{"compound": "BeHgZn2S4", "space_group": "R3m", "method": "DFT (r2SCAN)", "m_h* (harmonic average over directions) [m_e]": 0.538}
{"compound": "CaSc2B2O7", "space_group": "R32", "system": "P = 2 GPa", "method": "HISS", "V/N [A^3/atom]": 15.0}
{"compound": "ordered CdSe0.5Te0.5", "space_group": "P-4m2", "system": "[001] axis strained uniaxially by -0.75%", "method": "DFT-PBEsol", "V/N [A^3/atom]": 31.2}
{"compound": "ordered Sn0.5Ge1.5O3", "space_group": "R3", "method": "DSH", "computed VBM–CBM gap [eV]": 4.73}
{"compound": "Li3MoO3F3", "space_group": "R3", "system": "at 1.5 GPa", "method": "TASK", "computed smallest direct gap [eV]": 5.091}
{"compound": "SrAlInSnO6", "space_group": "R3", "method": "DFT-PBEsol", "remark": "without LO-TO splitting", "highest Γ-point phonon frequency [cm^-1]": 581}
{"compound": "InAuAs2", "space_group": "P2/m", "method": "DFT (LDA)", "remark": "doubtful", "⟨v_F⟩ [10⁵ m/s]": 6.471}
{"compound": "La6ZnGaIn4", "space_group": "I4/mmm", "method": "DFT-PBEsol", "near-Fermi-level density of states (DOS, window half-width ≈ 0.4 eV) [states/eV per atom]": 0.783, "isotropic shear modulus μ (Hill approximation) [GPa]": 22.79, "Hill-averaged Young's modulus [GPa]": 59.90, "highest zone-center phonon frequency of the computed cell [cm^-1]": 156.7, "excess enthalpy over a mechanical mixture of P4/mmm La3ZnIn2 and P4/mmm La3GaIn2 [meV/atom]": -4.139, "VRH Poisson's ratio": 0.314}
{"compound": "MgSc2HfO6", "space_group": "R3", "method": "DFT (r2SCAN)", "V/N [A^3/atom]": 11.6}
{"compound": "MgAg2SnS4", "space_group": "P-42m", "method": "r²SCAN0", "computed VBM–CBM gap [eV]": 2.63}
{"compound": "AsAt3", "space_group": "R-3", "method": "r²SCAN+D3(BJ)", "remark": "doubtful", "m_e* [m_e]": 0.31}
{"compound": "TiOsP", "space_group": "P-62m", "method": "DFT (r2SCAN)", "ΔH_f [eV atom⁻¹]": -0.92}
{"compound": "HfAuCuZn", "space_group": "F-43m", "method": "HSEsol", "remark": "without LO-TO splitting", "highest Γ-point phonon frequency [cm^-1]": 160}
{"compound": "HfSSe", "space_group": "P3m1", "method": "HSE06+D3(BJ)", "remark": "without LO-TO splitting", "highest Γ-point phonon frequency [cm^-1]": 337}
{"compound": "ScIr2Ga", "space_group": "Fm-3m", "system": "biaxial ε_∥ = -2%, (110) plane", "method": "SCAN+rVV10", "near-Fermi-level density of states (DOS, window half-width ≈ 0.2 eV) [states/eV per atom]": 0.075, "elastic strain energy [meV/atom]": 17.24, "average in-plane normal stress (+ tensile, − compressive) [GPa]": -10.28}
{"compound": "PbGe2S6", "space_group": "Fdd2", "method": "DFT-PBEsol", "ΔH_f [eV atom⁻¹]": -0.23}